First-principles data

amorphous In-Ga-O with In:Ga = 3:1, Ga atom (bonded to 4 O at 1.82 to 1.87 Å), pristine structure from quench run 6 / LAK on r²SCAN geometries (remark: such values missed their lab check; a learned potential made the glass) / C_Q(⁷¹Ga): -6.1 MHz
fluorine occupying one sulfur site in a single layer of 2H-MoS2 in vacuum with both in-plane lattice constants reduced by 2% / HSE06 (remark: such sites, shapes and spins missed their lab check) / total spin magnetization for charge state +1: 0.0 μB / dNN(F–Mo), q = +1: 2.16 angstrom / Bader charge on F (q = +1): -0.71 e / total spin magnetization for charge state 0: 1 μB / dNN(F–Mo), q = 0: 2.12 angstrom / Bader charge on F (q = 0): -0.73 e
1 ML H(fcc)/Ru(0001), N atom (bonded to H, C and Si; one of 2 alike) of intact adsorbed SiH2(NHtBu)2, surface coverage 0.63 nm⁻² / PBEsol ΔSCF on r²SCAN+rVV10 geometries (remark: its lab check passed, but had no case like this; at best metastable, as a reacted form is lower) / EB(N 1s) (EF = 0, calibrated to one experimental line): 397.93 eV
hexagonal La2O3 (P-3m1), Sr on La's site next to Y on La's site, charge 0, spin 1/2, about C1 symmetry, nucleus: La with 7 O at 2.32 to 2.79 Å, 4.77 Å from the atom with the most spin / HSE06 (remark: a lower, rearranged state exists) / integrated spin magnetization in the atom's Voronoi volume: 0.002 electrons / p-orbital spin population in the atom's PAW sphere: 0.002 electrons
short-circuited metal-ferroelectric-metal capacitor with (001)-oriented Pca21 Hf0.5Zr0.5O2 and RuAl(110) electrodes, 8 ML (cation planes), ordered, CsCl-type RuAl strained in-plane to the film, sharp interfaces, single domain, cubic-fluorite reference for P, 1/2 extra F per terminal cation at the top interface, P away from the top interface / PBEsol on r²SCAN+rVV10 geometries (remark: not checked against measurements; includes any change in the interface's reconstruction) / energy change from the stoichiometric interface (relative to F2 at 0 K, uncorrected): -3.38 eV per F added
Hf(NH3)Cp adsorbed on Hf/N-terminated HfN(100) / optB88-vdW//rev-vdW-DF2 (remark: the same calculation in rev-vdW-DF2 missed its lab check; some starts fell apart, so it may be short-lived) / formation energy w.r.t. Hf(s) + CH4(g) + NH3(g) + H2(g): 4.23 eV
C substituting for Si at the coincidence interface of B20 CoSi(001) with bcc Ta(110), substituting for Si 0.7 Å from the interface plane, one solute atom per 1.15 nm², matched at 6:15 surface cells, rotated by 1°, Ta strained by 2.7% and -3.2% / r²SCAN (remark: not checked against measurements; an idealized interface, with no sites tried inside the Ta; r2SCAN probably overstates its magnetism; a lower structure may exist; a lower, rearranged form isn't counted; may not be fully relaxed; the host has moments that may be an artifact; the interface was relaxed in a higher electronic state) / bulk-to-segregation-site energy difference for the solute, substitutional in bulk CoSi as reference (negative = exothermic segregation): -3.01 eV
the aqueous cleavage of the Si-Ge bond of Si(OH)3-GeH3 (a cluster model of SiGe) by acid hydrolysis with H3O⁺, 3 further explicit waters, etchant at 1 mol/L, associative path / ωB97M-V/SMD//B3LYP-D4 (remark: this method missed its lab check; probably too high, as the hydronium must stay beside the bond; ωB97M-V's barriers for Ge and SiGe are far above those from measured etch rates) / maximum Gibbs energy rise from the reactants or any minimum to a later transition state at 25 °C: 124.5 kJ/mol / log10 of the per-bond transition state theory rate in s⁻¹ at 25 °C in 1 M etchant: -9.0 / dilute-limit log k at 25 °C (k = second-order Eyring rate constant per bond in M⁻¹ s⁻¹): -9.0